Simulation summary

| Formula | Symmetry | Method | Energy of formation [eV per atom] | experiment |
|---|---|---|---|---|
| LiAl2S3I | Cm, #8 | DFT-r2SCAN | -1.31 | - |
| Pb2GeSiS8 | C2/m, #12 | DFT-HSE06 | 0.03 | - |
| B19 MoRh | Pmma | WC | -0.22 | - |
| Sr2LaNbO6 | R-3, #148 | WC | -3.20 | - |
| B3 MgSe | - | RPA@r2SCAN | -1.52 | MgSe (rocksalt, Fm-3m): formation enthalpy -272.3 kJ/mol (298 K) |
| NiZnGa | Amm2 | PET-OMat-S (machine-learned potential) | -0.27 | - |
| LiAgSc2Te4 | I-4, #82 | DFT-PBEsol | -0.77 | - |
| LaIrGa3 | I4mm, #107 | DFT (LDA) | -0.68 | - |
| AsSeCl | P6_3mc, #186 | rev-vdW-DF2 | -0.46 | - |
| LiMgSb | P6_3mc, #186 | DFT-r2SCAN | -0.63 | - |
| Cs2SrSnTe4 | I-42m, #121 | DFT-PBEsol | -0.93 | - |
| Zr2TaC2 | C2/c | MACE-MPA-0 (machine-learned potential) | -0.74 | - |
| RbBaBi | P4/nmm, #129 | PET-OMat-S+D3(BJ) (machine-learned potential) | -0.63 | - |
| Sc2PdAl3 | R-3m, #166 | MACE-MPA-0 (machine-learned potential) | -0.71 | - |
| Ti2Pd2Au2InAl | P-4m2, #115 | DFT-r2SCAN | -0.57 | - |
| BaMgSbF | P4/nmm, #129 | DFT-r2SCAN | -2.21 | - |
| LaCdAsO | P4/nmm | SevenNet-0 (machine-learned potential) | -1.82 | - |
| Rb2NbF4 | I4/mmm | DFT (LDA) | -2.47 | - |
| Ba2CaCdC4O12 | Pm, #6 | SevenNet-l3i5+D3(BJ) (machine-learned potential) | -2.09 | - |
| La3SnO | Pm-3m, #221 | OFR2 | -1.64 | - |
| ZrTiSi2 | Pmn21 | SevenNet-l3i5 (machine-learned potential) | -0.84 | - |
| 1T-SnSe2 | P-3m1 | r2SCAN+D3(BJ) | -0.44 | formation enthalpy -0.4308 eV/atom (298 K) |
| NaLiSnO3 | C2 | SevenNet-0 (machine-learned potential) | -1.75 | - |
| CuAuHgSiSe4 | I-4, #82 | DFT-HSE06 | -0.31 | - |